{"formula": "gallium oxychloride", "sg": "Pca21", "xc": "GLLB-SC", "theoretical GLLB-SC direct–fundamental gap difference [eV]": 0.00}